[r2SCAN] polar orthorhombic (Pca21) HfO2 with Lu on 6.25% of the cation sites and compensating vacancies on 1.56% of the O sites, (001) film at -2% biaxial strain, one quasi-random Hf30Lu2O63 cell, uniform polarization reversal with the polar and spacer layers swapping roles (remark: not checked against measurements): activation barrier for ferroelectric switching = 71.9 meV per formula unit, end-point energy difference of the switching path (final minus initial) at fixed dopant arrangement = 19.1 meV per formula unit, half of the polarisation reversal 2P_s along the c-axis = 54.0 μC cm⁻²